Computed values

CaS2C2O6F6 in R-3, freestanding sheet, 1-layer slab by LDA (remark: doubtful) -> reciprocal of the direction-averaged inverse hole effective mass 2.401 m₀
W3Ta3B4 in Cm, B-site Cl (site 1 of 3), substitution level 1/12 by vdW-DF3-opt2 (remark: doubtful: it includes the strain energy of another functional's geometry) -> substitution energy E_sub 5.10 eV